DFT results

PET-OMAD-S (machine-learned potential) predicts that YTlBr4 (yttrium thallium bromide) (Cmmm) (uniaxial strain ∥ [001]: +0.75%) has an average volume per atom of 37.6 Å^3/atom.
SevenNet-0 (machine-learned potential) predicts that GeSi9 (R3m) (-1.5% biaxial strain in the (0001) plane) has a strain energy Es of 5.375 meV per atom and a direction-averaged in-plane stress σip (positive for tension) of -2.783 GPa.
LAK gives Fe2PtNi intermetallic (Pmmm) (under biaxial strain of +1.6% in the (010) plane) a DOS within ~0.2 eV of EF of 0.582 states/eV per atom, an average Fermi velocity of 4.459 10⁵ m/s, a spin polarization P close to the Fermi level of -60.77 % and a maximum local spin moment of 3.146 Bohr magnetons.
PET-MAD-S 1.6 (machine-learned potential) gives PbCdTe2 (lead cadmium telluride) (R-3m) an average volume per atom of 31.5 Å^3/atom.